Computed values

compound & space group & case & theory & remark & segregation energy to the dislocation with E_F at VBM + 0.16 eV, sign chosen so that positive means attraction [eV] & segregation energy to the dislocation with E_F at VBM + 0.42 eV, sign chosen so that positive means attraction [eV] \\
\hline
silicon (Si) & Fd-3m, No. 227 & positive (interstitial-type) Frank partial with an Co interstitial, Burgers vector 1/3⟨111⟩, line along ⟨110⟩, fault plane (111), core structure: 5/7 ring, with every atom fourfold, one defect per 15.4 Å of line & DFT (r2SCAN) & this method missed its lab check & 0.61 & 0.87 \\